Simulation summary

titanium niobium molybdenum nitride (Ti10Nb2Mo4N15) (I4/mmm, #139), (001) surface plane, slab: large by RPBE -> Ead of H using RPBE -0.36 eV, Ead of N using RPBE -0.98 eV, RPBE adsorption energy difference E_ads(H) − E_ads(N) 0.62 eV
CaNi7Pt56 intermetallic (Fm-3m, #225), (111) surface plane by RPBE -> Ead of H using RPBE -0.43 eV, ΔE_OH* (RPBE) 0.13 eV, RPBE-calculated ΔE_ads(H) − ΔE_ads(OH) -0.56 eV
calcium palladium germanide (Ca2Pd2Ge) (Cmce, #64), (010) surface plane, slab: large by RPBE -> Ead of H using RPBE -0.52 eV, ΔE_CO* (RPBE) -0.75 eV, RPBE-calculated ΔE_ads(H) − ΔE_ads(CO) 0.23 eV
NiCu2 intermetallic (Immm, #71) by RPBE (remark: −0.49 eV on another face) -> Ead of H using RPBE -0.26 eV
magnesium rhodium germanide (Mg4Rh7Ge6) (Im-3m, #229), (111) surface plane by RPBE -> Ead of H using RPBE -0.55 eV, ΔE_OH* (RPBE) -0.31 eV, RPBE-calculated ΔE_ads(H) − ΔE_ads(OH) -0.24 eV
indium hafnium nitride (In4Hf9N6) (P-3m1, #164), (0001) surface plane by RPBE -> Ead of H using RPBE 0.33 eV
In24GeBi22Te(001) surface (P4mm, #99), slab: large by RPBE -> Ead of H using RPBE 0.00 eV, Ead of Cl using RPBE -0.65 eV, RPBE adsorption energy difference E_ads(H) − E_ads(Cl) 0.66 eV
magnesium beryllium sulfide (MgBe2S3) (Cc, #9), (010) surface plane by RPBE -> Ead of H using RPBE 1.81 eV
RuO2 (Pa-3), (111) surface by RPBE -> Ead of H using RPBE -0.80 eV, RPBE-calculated ΔE_ads(H) − ΔE_ads(OOH) -4.59 eV
spinel LiTi2O4 (Fd-3m), (100) surface, slab: large by RPBE -> Ead of H using RPBE 0.07 eV
zinc platinum telluride (Zn15PtTe16) (I-42m, #121) by RPBE (remark: relaxed again to a volume 9% larger than its try's) -> Ead of H using RPBE 0.03 eV
half-Heusler lithium magnesium nitride(110) surface by RPBE -> Ead of H using RPBE -0.91 eV